Formula & Symmetry & System & Functional & Remark & Result \\
\hline
clean α-Al$_2$O$_3$(1$\bar{1}$02) slab & - & Si atom (in C3H9Si; bonded to 3 C, and to O of the surface) of reacted SiMe3Cl (split into C3H9Si (on O) and Cl (on Al)), at a coverage of 0.82/nm² & PBEsol ΔSCF on r2SCAN+rVV10 geometries & its lab check passed, but had no case like this; other products may be lower & binding energy E$_b$ of the silicon 2p3/2 level with respect to the vacuum level of the surface without adsorbates (calibrated to one measured line) 106.39 eV \\
In-Ga-Zn oxide (amorphous, 1:4:1 metal atomic ratio) & - & Ga atom (bonded to 4 O at 1.81 to 1.92 Å) (the lower in coupling of 2 such), undefected host, quenched structure no. 7 & LAK on r2SCAN geometries & such values missed their lab check; a learned potential made the glass & C_Q (e²qQ/h) of ⁷¹Ga -19.2 MHz \\
In-Ga-O in the amorphous phase (In:Ga at. ratio 2:1) & - & O atom (bonded to 3 In; 3.27 Å from the defect) at an O vacancy (charge +2; the missing O was bonded to 3 In and 1 Ga; nearest metals In at 2.4 Å, Ga at 2.5 Å, In at 2.5 Å, In at 2.6 Å and Ga at 3.3 Å) & DFT (r2SCAN) & such values missed their lab check; a learned potential made the glass; includes a lasting rearrangement of the glass & ¹⁷O quadrupolar coupling constant C_Q 3.86 MHz; EFG asymmetry parameter η 0.28 \\
In-Ga-O in the amorphous phase (In:Ga at. ratio 1:5) & - & O atom (bonded to 3 Ga; 2.96 Å from the defect) at an O vacancy (charge 0; the missing O was bonded to 3 Ga; nearest metals Ga at 1.4 Å, Ga at 1.6 Å, Ga at 2.8 Å, Ga at 3.2 Å and Ga at 3.4 Å) & DFT (r2SCAN) & such values missed their lab check; a learned potential made the glass & ¹⁷O quadrupolar coupling constant C_Q 4.04 MHz; EFG asymmetry parameter η 0.80 \\
β-Si$_3$N$_4$ (0001) surface without adsorbates & - & C atom (in C5MoO5; bonded to O and Mo, and to N of the surface; C-O 1.35 Å, C-Mo 2.46 Å, C-surface N 1.33 Å) of reacted Mo(CO)6 (split into C5MoO5 (on N and Si) and CO (on N and Si)), at a coverage of 0.67/nm² & HSE06 ΔSCF on r2SCAN+rVV10 geometries & its lab check passed, but had no case like this; the surface is metastable, as it has a lower form; other products may be lower; less sure, as electrons probably drifted into a level that the hole pulls down & binding energy E$_b$ of the carbon 1s level with respect to the vacuum level of the surface without adsorbates (calibrated to one measured line) 292.75 eV \\
AlH(CH$_3$)$_2$ on Al-terminated Ni$_2$Al$_3$(10$\bar{1}$1) & - & - & detailed balance with unit sticking on r2SCAN+rVV10//rev-vdW-DF2 & the same calculation in rev-vdW-DF2 missed its lab check on binding energies & lg(k$_{des}$/s⁻¹) at T = 200 °C -2.9; lg(k$_{des}$/s⁻¹) at T = 300 °C 0.6; lg(k$_{des}$/s⁻¹) at T = 400 °C 2.9 \\
Co (cobalt) & Fm$\bar{3}$m & C-H pair (interstitial C and interstitial H), 108-atom host supercell & PBEsol on rescaled r2SCAN geometries & not checked against measurements; only an order of magnitude, with no vibrational entropy & log10 of the equilibrium association constant K = [XY]/([X][Y]) in dilute solution at 100 °C (pair and free-solute concentrations per host atom) 1.5; log10 of the equilibrium association constant K = [XY]/([X][Y]) in dilute solution at 400 °C (pair and free-solute concentrations per host atom) 1.4 \\
InGaZnO$_4$ (IGZO) & P2/m & hafnium–vacancy complex (Hf$_{In}$–V$_{Ga}$), cations ordered, In site, first shell of 6 O with mean distance 2.19 Å, m$_{tot}$ = 1 μB at q = -1 and 0 μB at q = -2 & hybrid DFT (HSE06) & - & E(2-/-) - E$_{VBM}$ 1.41 eV; E$_{CBM}$ - E(2-/-) 1.61 eV \\
In-Ga-Zn oxide (amorphous, 1:3:6 metal atomic ratio) & - & O atom (bonded to 1 In, 1 Ga and 2 Zn; 2.95 Å from the defect) at an O vacancy holding two H (charge +2; as one H on metal and a hydroxyl; the missing O was bonded to 1 Ga and 3 Zn; nearest metals Ga at 1.6 Å, Zn at 2.1 Å, Zn at 2.1 Å, Zn at 2.6 Å and In at 3.4 Å) & HSE06 on r2SCAN geometries & such values missed their lab check; a learned potential made the glass & ¹⁷O quadrupolar coupling constant C_Q 3.24 MHz \\
monoclinic hafnium oxide & - & sulfur–tantalum complex (S$_{O}$–Ta$_{Hf}$), charge 0, spin 1/2, on the O site with 3 Hf at a mean 2.08 Å, about C1 symmetry, nucleus: O with 1 Ta at 2.11 Å and 3 Hf at 2.15 to 2.24 Å, 2.11 Å from the atom with the most spin & r2SCAN on HSE06 geometries & - & ¹⁷O quadrupole coupling constant 1.00 MHz; site spin magnetisation (Voronoi-cell integration) 0.027 electrons \\
the reaction Al(CH3)Cl2* → AlCl2* + CH3* on Al-terminated NiAl(100) & - & - & optB88-vdW//rev-vdW-DF2 & the same calculation in rev-vdW-DF2 missed its lab check & activation energy (E$_a$) relative to the adsorbed reactant state 0.63 eV; apparent activation energy relative to the gas-phase reactant -2.00 eV \\
AlN(0001), with NH2 on three in four of the top Al atoms and NH3 on the rest, then modified (NH2 replaced by F: 1.0 per nm²) & - & recoil ejection of AlF from the surface, kick along the outward normal to the group AlF as a whole, which has 3 Al-N bonds to the surface and whose Al lies 2.52 Å below the highest atom, 1.00 nm² cell at 0 K & DFT (r2SCAN) & - & average Al-N bond length to the surface before the kick 1.88 Å; length of the group's internal Al-F bond before the kick 1.73 Å; net Bader (AIM) charge on the group in the pre-recoil state 1.54 e; pre-recoil Bader charge Q$_B$ of the Al that receives the kick 2.42 e; avg. Bader charge (bonded N neighbors, pre-kick) -2.39 e \\